Ta diffusion along the coincidence interface of Rh(111) with N-terminated TiN(111), matched at 16:13 surface cells, rotated by 13.9°, TiN strained by -0.4% and -0.4% by RPBE (remark: the same calculation in r2SCAN missed its lab check; an idealized interface) => excess energy of Ta on a substitutional site over the most favorable Ta configuration there 0.00 eV, energy of the Ta_Rh–v_Rh pair above the most favourable Ta configuration there 0.29 eV